DFT results

## Dy₂OS₂ [P2₁/c, monoclinic]
DFT-r2SCAN results
density: 7.02 g/cm³
energy above competing phases: 9 meV/atom

## CaPtO₃ [Cmcm, orthorhombic]
r2SCAN+rVV10 results
density: 8.32 g/cm³
energy above competing phases: -44 meV/atom
cohesive energy: 5.23 eV/atom

## Mn2Ni3Si3 [P63/mcm]
DFT-r2SCAN results
density: 5.95 g/cm³
energy above competing phases: 219 meV/atom
cohesive energy: 4.60 eV/atom
states at Fermi level: 0.38 per eV per atom

## CaMoO₄ [Cmcm, orthorhombic]
DFT-r2SCAN results
density: 3.36 g/cm³
energy above competing phases: 68 meV/atom
cohesive energy: 5.87 eV/atom
observed: CaMoO4 (tetragonal 4/m, I41/a): density 4255 kg/m³ (single crystal)

## Rb₂NaCrF₆ [Fm-3m, cubic]
r2SCAN+U results
density: 4.04 g/cm³
energy above competing phases: -59 meV/atom

## Sc₂Ir₃Ge [P6₃/mmc, hexagonal]
DFT-r2SCAN results
density: 12.52 g/cm³
cohesive energy: 6.46 eV/atom
states at Fermi level: 0.515 per eV per atom

## VCrRh₆ [P4/mmm, tetragonal]
DFT-r2SCAN results
density: 11.08 g/cm³
energy above competing phases: 16 meV/atom
cohesive energy: 5.37 eV/atom
states at Fermi level: 0.82 per eV per atom

## TiNi₄As₂ [P4₂/mnm, tetragonal]
DFT-r2SCAN results
density: 8.12 g/cm³
energy above competing phases: 35 meV/atom
cohesive energy: 4.58 eV/atom
states at Fermi level: 0.70 per eV per atom

## ScNi₄B [P6/mmm, hexagonal]
DFT-r2SCAN results
density: 7.03 g/cm³
energy above competing phases: 18 meV/atom
cohesive energy: 5.25 eV/atom
states at Fermi level: 0.42 per eV per atom

## LiGaBr₃ [P2₁/m, monoclinic]
r2SCAN+rVV10 results
density: 3.97 g/cm³
energy above competing phases: -19 meV/atom
cohesive energy: 3.05 eV/atom

## MgCo2O4 [Fd-3m]
r2SCAN+U results
density: 5.18 g/cm³
energy above competing phases: -21 meV/atom

## CsTaSe₃ [P6₃mc, hexagonal]
DFT-r2SCAN results
density: 5.79 g/cm³
energy above competing phases: 6 meV/atom
cohesive energy: 4.42 eV/atom

## CsFeNiSb₂ [Pmma, orthorhombic]
DFT-r2SCAN results
density: 5.74 g/cm³
energy above competing phases: 132 meV/atom
cohesive energy: 3.24 eV/atom
states at Fermi level: 0.32 per eV per atom

## Li₂ZrCl₆ [P-31m, trigonal]
DFT-r2SCAN results
density: 2.68 g/cm³
energy above competing phases: 7 meV/atom
cohesive energy: 3.93 eV/atom
observed: Li2ZrCl6 (phase not stated): density 2.5 g/cm³ (298 K)

## KCN [R3m, rhombohedral]
DFT-r2SCAN results
density: 1.87 g/cm³
energy above competing phases: 150 meV/atom
cohesive energy: 4.77 eV/atom
observed: KCN (cubic, Fm-3m): density 1.52 g/cm³

## K₄Ra₂PbAs₄ [P6₃cm, hexagonal]
r2SCAN+rVV10 results
density: 4.61 g/cm³
energy above competing phases: 1 meV/atom
cohesive energy: 2.79 eV/atom

## Cs₂NaLaAs₂ [P4₂/nmc, tetragonal]
DFT-r2SCAN results
density: 4.32 g/cm³
energy above competing phases: -20 meV/atom
cohesive energy: 2.96 eV/atom

## BiMnO3 [R3c]
DFT-r2SCAN results
density: 8.44 g/cm³
cohesive energy: 4.48 eV/atom
states at Fermi level: 0.143 per eV per atom
observed: BiMnO3 (perovskite): density 8.43 g/cm³ (from unit-cell volume)

## U₂GeN₂ [P-3m1, trigonal]
DFT-PBE results
density: 11.11 g/cm³
energy above competing phases: 33 meV/atom
cohesive energy: 6.39 eV/atom
states at Fermi level: 1.55 per eV per atom

## Cs₃NiO₂(O₂)₂ [C2, monoclinic]
r2SCAN+U results
density: 3.35 g/cm³
energy above competing phases: 47 meV/atom

## CaPbF₆ [R-3, rhombohedral]
DFT-PBE results
density: 3.81 g/cm³
energy above competing phases: -73 meV/atom
cohesive energy: 4.16 eV/atom

## K₂Re₃As₃ [P-6m2, hexagonal]
DFT-PBE results
density: 7.27 g/cm³
cohesive energy: 4.52 eV/atom
states at Fermi level: 0.68 per eV per atom

## K2MnF4 [I4/mmm]
r2SCAN+U+rVV10 results
density: 3.07 g/cm³
energy above competing phases: 4 meV/atom
observed: density 3 g/cm³ (K2NiF4 type, pycnometry)

## LiCo₂Ge [Fm-3m, cubic]
DFT-r2SCAN results
density: 7.71 g/cm³
energy above competing phases: 98 meV/atom
cohesive energy: 3.80 eV/atom

## NiGeS [Pca2₁, orthorhombic]
r2SCAN+rVV10 results
density: 6.18 g/cm³
cohesive energy: 4.45 eV/atom

## Sr₂NiO₂Br₂ [I4/mmm, tetragonal]
r2SCAN+U+rVV10 results
density: 5.26 g/cm³
energy above competing phases: 11 meV/atom

## Na₂LiVO₄ [I-42m, tetragonal]
DFT-r2SCAN results
density: 2.65 g/cm³
energy above competing phases: 58 meV/atom
cohesive energy: 4.83 eV/atom

## Co3InSnS2 [R-3m]
DFT-r2SCAN results
density: 7.32 g/cm³
cohesive energy: 4.01 eV/atom

## Tl2AgAsS4 [Fddd]
r2SCAN+rVV10 results
density: 5.76 g/cm³
energy above competing phases: 41 meV/atom
cohesive energy: 3.16 eV/atom

## GdRh₂Pb [Fm-3m, cubic]
DFT-r2SCAN results
density: 12.43 g/cm³
energy above competing phases: 29 meV/atom
cohesive energy: 4.98 eV/atom
states at Fermi level: 0.48 per eV per atom

## Gd2Au [Pnma]
DFT-r2SCAN results
density: 10.42 g/cm³
cohesive energy: 4.43 eV/atom
states at Fermi level: 0.66 per eV per atom

## MnSO₄ [Fdd2, orthorhombic]
r2SCAN+U results
density: 3.17 g/cm³
observed: MnSO4 (α, Cmcm): density 3.47 g/cm³ (X-ray density, from lattice constants)